At the ωB97X-D3(BJ) level, gaseous 2-C4F6⁺ (doublet, cation of: hexafluoro-2-butyne) shows a shortest carbon–fluorine bond length of 1.310 angstrom, a largest carbon–fluorine bond length of 1.322 angstrom, a shortest bond distance r(C–C) of 1.245 angstrom and a d_max(C–C bond) of 1.534 angstrom.
At the ωB97X-D3(BJ) level, gaseous 2-C5F8⁻ (doublet, anion of: octafluoro-2-pentyne) shows a shortest carbon–fluorine bond length of 1.340 angstrom, a largest carbon–fluorine bond length of 1.382 angstrom, a shortest bond distance r(C–C) of 1.294 angstrom and a d_max(C–C bond) of 1.557 angstrom.
According to ωB97X-D3(BJ), gaseous C2F5COF (name: pentafluoropropionyl fluoride) has a shortest carbon–fluorine bond length of 1.336 angstrom, a largest carbon–fluorine bond length of 1.347 angstrom, a shortest bond distance r(C–C) of 1.546 angstrom, a d_max(C–C bond) of 1.554 angstrom and a carbon–oxygen bond length of 1.174 angstrom.
According to ωB97X-D3(BJ), gaseous CHF2CF2⁺ (singlet, cation of: 1,1,2,2-tetrafluoroethyl radical) has a shortest carbon–fluorine bond length of 1.238 angstrom, a largest carbon–fluorine bond length of 1.326 angstrom, a distance between the C atoms of 1.564 angstrom and a carbon–hydrogen bond length of 1.102 angstrom.
According to ωB97X-D3(BJ), gaseous C6F12O⁺ (doublet, cation of: perfluoro(2-methyl-3-pentanone)) has a shortest carbon–fluorine bond length of 1.306 angstrom, a largest carbon–fluorine bond length of 1.337 angstrom, a shortest bond distance r(C–C) of 1.579 angstrom, a d_max(C–C bond) of 1.729 angstrom and a carbon–oxygen bond length of 1.164 angstrom.
According to ωB97X-D3(BJ), gaseous CF3CH=CHCF3⁺ (doublet, cation of: (E)-1,1,1,4,4,4-hexafluoro-2-butene) has a shortest carbon–fluorine bond length of 1.323 angstrom, a largest carbon–fluorine bond length of 1.332 angstrom, a shortest bond distance r(C–C) of 1.396 angstrom, a d_max(C–C bond) of 1.533 angstrom and a carbon–hydrogen bond length of 1.091 angstrom.
According to ωB97X-D3(BJ), gaseous CF3CH2OCF2CHF2 (name: 1,1,2,2-tetrafluoroethyl 2,2,2-trifluoroethyl ether) has a shortest carbon–fluorine bond length of 1.347 angstrom, a largest carbon–fluorine bond length of 1.362 angstrom, a shortest bond distance r(C–C) of 1.520 angstrom, a d_max(C–C bond) of 1.542 angstrom, a carbon–hydrogen bond length of 1.100 angstrom and a shortest carbon–oxygen bond length of 1.357 angstrom.
According to ωB97X-D3(BJ), gaseous C2F3Br⁺ (doublet, cation of: bromotrifluoroethylene) has a shortest carbon–fluorine bond length of 1.267 angstrom, a largest carbon–fluorine bond length of 1.288 angstrom, a distance between the C atoms of 1.411 angstrom and a carbon–bromine bond length of 1.792 angstrom.
At the ωB97X-D3(BJ) level, gaseous C2F3Br (name: bromotrifluoroethylene) shows a shortest carbon–fluorine bond length of 1.316 angstrom, a largest carbon–fluorine bond length of 1.333 angstrom, a distance between the C atoms of 1.323 angstrom and a carbon–bromine bond length of 1.856 angstrom.